{"compound": "Zr2Si", "space_group": "I4/mcm", "system": "r2SCAN structure", "method": "r2SCAN with spin–orbit coupling", "resistivity–mean free path product for transport along a, constant-λ approximation [×10⁻¹⁶ Ω m²]": 28.5, "product of bulk resistivity and electron mean free path for current along c, with constant mean free path [×10⁻¹⁶ Ω m²]": 11.7, "resistivity-mean free path product ρλ in the constant-λ approximation (from the orientationally averaged conductivity) [×10⁻¹⁶ Ω m²]": 19.3}
{"compound": "am-SiO2 with a surface OH concentration of 4.1 per nm²", "system": "Si atom (in Cl5Si2; bonded to 3 Cl and Si) of the adsorbed product of the step O-H* + Si2Cl6 → O-Si(SiCl3)Cl2* + HCl (SiCl3 = trichlorosilyl), areal coverage of 0.69 per square nanometer", "method": "PBEsol ΔSCF on r2SCAN+rVV10 geometries", "remark": "not checked against measurements; one small patch, and a learned potential made the glass; the surface is metastable, as it has a lower form; the product may have lower forms", "Si 2p3/2 binding energy shift relative to Si bonded to 3 Cl and Si in gas-phase Si2Cl6 [eV]": -0.56}
{"compound": "crystalline germanium (Fd-3m) doped to 1.4×10²¹ cm⁻³ with substitutional indium (3.12 atomic percent)", "system": "neutral dopants in a periodic supercell, undoped r2SCAN lattice parameters, without SOC, CBM taken at L", "method": "HSE06 on r2SCAN geometries", "remark": "not checked against measurements", "band velocity at EF normalised to the undoped value after correction for band folding by the dopant array": 1.01, "Bloch spectral weight of the unfolded band at the Fermi level EF [%]": 81, "relative In weight in the band's Fermi-surface states [%]": 7.1, "fraction of the band on the replaced host atom prior to doping, at the Fermi surface [%]": 3.1}
{"compound": "monoclinic HfO2", "space_group": "P21/c", "system": "interstitial O, net spin 1 μB at charge -1 and 0 μB at charge -2", "method": "hybrid DFT (HSE06)", "remark": "one charge is never the lowest (negative U); the host also self-traps holes; such barriers missed their lab check, and real ones can be far lower", "Marcus-theory energy barrier to hole capture, initial charge -2 [eV]": 0.02}
{"compound": "GaInO4Zn", "space_group": "#10", "system": "zinc divacancy (V_Zn–V_Zn), Ga and Zn ordered in rows, charge -1, spin 1/2, about C1 symmetry, nucleus: In with 6 O at 2.07 to 2.30 Å, 3.9 Å from the atom with the most spin", "method": "DD-PBE0 on HSE06 geometries", "remark": "the isotropic part lacks core polarization", "A_iso(¹¹⁵In) [MHz]": -4.76, "anisotropic ¹¹⁵In hyperfine interaction constant b (A∥ = a + 2b) [MHz]": 0.22}
{"compound": "reactant complex of the gas-phase reaction Mo(cyclo[CH2CHCHCHCHCHCH])(CO)2 + SiH(OSiH3)3 → MoH(cyclo[CH2CHCHCHCHCHCH])(Si(OSiH3)3)(CO)2", "system": "singlet; second reactant: a molecular model of a hydride; surface modeled: silica", "method": "ωB97X-D3(BJ)", "distance between the H and Si atoms whose bond is broken in the reaction [Å]": 1.46, "Mayer bond order of the reaction's scissile H–Si bond": 0.98, "Mo–H distance (bond formed in the reaction) [Å]": 3.31, "bond order (Mayer) of the Mo–H bond formed on going from reactants to products": 0.00, "Mo–Si distance (bond formed in the reaction) [Å]": 3.28, "bond order (Mayer) of the Mo–Si bond formed on going from reactants to products": 0.03}
{"compound": "two-Si-backed N dangling-bond trap near the Si3N4-on-Si(001) interface", "system": "1.6 Å into the amorphous Si3N4 from interface 1, total charge 0, reaction: N-H + H′2 → N-H′ + HH′", "method": "HSE06 + transition-state theory with a kT/h prefactor", "remark": "one path at one site in one model; an end point may not be fully relaxed; more than one step, with one saddle converged; not checked against measurements", "base-10 logarithm of the zero-point-corrected forward rate in s⁻¹ at 125 °C": -14.8, "base-10 logarithm of the zero-point-corrected forward rate in s⁻¹ at 400 °C": -3.2, "log10 kr (s⁻¹, ZPE-corrected, T = 125 °C)": -14.8, "log10 kr (s⁻¹, ZPE-corrected, T = 400 °C)": -3.2}
{"compound": "amorphous ternary oxide containing indium and gallium in a mole ratio of 3 to 1", "system": "O atom (bonded to 2 In and 1 Ga at 1.85 to 2.17 Å), pristine structure from quench run 2", "method": "HSE06 on r2SCAN geometries", "remark": "such values missed their lab check; a learned potential made the glass", "nuclear quadrupole coupling constant C_Q of ¹⁷O [MHz]": 5.94}